Computed values

Calculations on aqueous In-N scission with HCl as the etching species (In(OH)2(H2O)-NHIn(OH)2(H2O) cluster for InN) (extra explicit H2O: 3, etchant: 1 mol/L, preassociated, pathway: metal binds incoming ligand first) with ωB97M-V/C-PCM//B3LYP-D4 (remark: this method missed its lab check; no saddle was found, so a constrained structure stands in for it; includes the metal's uptake of water; the metal may hold too few waters; forms with a further bridge, which can be much lower, were left out) yield a Gibbs energy of the first transition state relative to the separated reactants (In-Cl forms, 25 °C) of -67.1 kJ/mol. With DFT-r2SCAN, we obtain for an O vacancy with added 2 F near the interface of amorphous SiO2 on amorphous InGaZnO4 (model 2) (0.5 Å into the amorphous InGaZnO4 from interface 1) (remark: one site in one model; includes a wider rearrangement of the stack; not checked against measurements) a binding energy (positive if bound) relative to 2 free F atoms (charge 0 before and after) of 11.10 eV. Calculations on Rh in Fm-3m, no. 225 (compressive loading in the [111] direction, uniaxial stress state) with DFT-r2SCAN (remark: run without spin, though a magnetic state lies lower at the highest stress; past the first instability in r2SCAN) yield a distance between the Rh-Rh neighbours that the load stretches most (at 12% compressive strain) of 2.810 Å, a distance between the Rh-Rh neighbours that the load stretches most (at 14% compressive strain) of 2.852 Å, a distance between the Rh-Rh neighbours that the load stretches most (at 15% compressive strain) of 2.881 Å, a distance between the Rh-Rh neighbours that the load stretches most (at 15.5% compressive strain) of 2.895 Å, a distance between the Rh-Rh neighbours that the load stretches most (at 16% compressive strain) of 2.910 Å and a distance between the Rh-Rh neighbours that the load stretches most (at 16.5% compressive strain) of 2.927 Å. Calculations on the transformation of Ti(OH)3(NHTi(OH)3) into Ti(OH)3(NH2) and TiCl(OH)3 by reaction with HCl under aqueous conditions (non-ionized species at 1 mol·L⁻¹ in pure water, solvent not modeled explicitly) with ωB97M-V/SMD//B3LYP-D4 (remark: checked against only a few measurements) yield a Gibbs energy of reaction at 25 °C of -110.3 kJ/mol and an electronic energy of reaction of -101.8 kJ/mol. With PBEsol on r2SCAN geometries, we obtain for an Ru atom inserted into amorphous GeSe2 (q = +2, EF = Eg/2 above the VBM, average of the lowest-energy sites of all cells) (remark: not checked against measurements; a learned potential made the glass; the guest binds to a flaw of the glass in some cells) a solution energy (against bulk Ru) of 0.57 eV and a solution energy (against a free Ru atom) of -7.19 eV. Calculations on a C atom (bonded to 2 H, C and Al; one of 2 alike) of gaseous chlorodiethylaluminium (AlEt2Cl) (isolated molecule) with r2SCAN on r2SCAN+rVV10 geometries yield a Bader charge of C (ground state) of -0.70 e and a Bader charge of C (with the core hole, counting its charge) of -1.34 e. Calculations on the gas-phase ion-pair formation e⁻ + SiFCl2I → SiFClI⁺ + Cl⁻ + e⁻ with r2SCAN-D4//ωB97X-D3(BJ) (remark: not checked against measurements) yield a thermochemical threshold energy at 0 K of 8.91 eV. With rev-vdW-DF2, we obtain for a stack of WS2, MoS2 and WS2 (bottom to top) in AbA CaC AbA stacking (sites lettered from the bottom, anions in capitals, strained to a common lattice) (remark: not checked against measurements) a lattice constant of 3.168 Å, an interlayer binding energy (per interface) of 22.51 meV/Å², an electrostatic potential step (vacuum above minus below) of 0.0 mV and an out-of-plane 2D polarization (positive upward) of 0.000 pC/m. Calculations on the gas-phase ion-pair formation e⁻ + GeMeCl3 → GeMeCl2⁺ + Cl⁻ + e⁻ with PBE0-D3(BJ)//ωB97X-D3(BJ) (remark: not checked against measurements) yield a thermochemical threshold energy at 0 K of 8.12 eV. With DFT-PBEsol, we obtain for Ge-doped polar orthorhombic ZrO2 (Pca2₁) with Ge on 6.25% of cation sites (-1% biaxial strain relative to the polar phase's (111) plane, lowest-energy orientation for this phase, one Zr30Ge2O64 SQS cell) (remark: not checked against measurements) a shortest edge of the pseudocubic cell of 5.013 Å, a middle edge of the pseudocubic cell of 5.031 Å and a longest edge of the pseudocubic cell of 5.267 Å. With B2GP-PLYP-D3(BJ)//ωB97X-D3(BJ), we obtain for the splitting of a free W(O)H molecule into neutral WO and H fragments (remark: not checked against measurements; a ground state's spin is unsure) a bond dissociation energy at 0 K of 2.59 eV. With ωB97X-D3(BJ), we obtain for gaseous TaCl(OMe) (name: chloro(methoxo)tantalum) (remark: a ground state's spin is unsure) a Ta-Cl distance of 2.299 Å, a Ta-O distance of 1.845 Å and a Cl-Ta-O angle of 180 degrees. With PBEsol + Kubo-Greenwood, we obtain for O atoms randomly occupying interstitial sites in MoSi2 in I4/mmm, no. 139 (12.2 defects per 100 lattice sites, static lattice, directionally averaged) (remark: not checked against measurements; the true value may be far higher, owing to localization; it may even be an insulator; the host has few or slow carriers, so it may be off severalfold; a cell changed shape, which a film might not allow; not fully relaxed) a residual resistivity of 883 μΩ cm and a residual resistivity per defect concentration of 73 μΩ cm per % of sites. Calculations on *PF2 → *PF + *F on the Co/Si-terminated CoSi(100) facet with r2SCAN+rVV10//rev-vdW-DF2 (remark: the same calculation in rev-vdW-DF2 missed its lab check; the slab's lower magnetic state isn't used) yield an activation barrier from the adsorbed reactant of 0.58 eV. With HSE06 ΔSCF on r2SCAN geometries, we obtain for a Ga atom (with a share of the trapped electrons; neighbours O at 1.87, 1.87 and 1.92 Å; nearest metal In at 2.61 Å; 1.47 Å from the defect) at an O vacancy (charge 0; the missing O was bonded to 1 In, 1 Ga and 1 Zn; nearest metals Ga at 1.5 Å, Zn at 1.8 Å, In at 1.8 Å, In at 3.4 Å and Zn at 3.4 Å) in a-InGaZnO4 (cooling rate 3 K/ps) (remark: not checked against measurements; a learned potential made the glass) a core-level Ga 2p binding-energy shift (relative to its element's mean in the defect-free film) of -0.20 eV. With DFT-HSE06, we obtain for the (O_N + O_N) complex in wurtzite AlN (most favourable atomic arrangement for each defect charge) (remark: not checked against measurements) a transition level above valence band (0/-2) of 5.45 eV, a pressure coefficient of the transition level's height above the valence band (0/-2) of 16 meV/GPa and a pressure coefficient of the transition level's depth below the conduction band (0/-2) of 28 meV/GPa.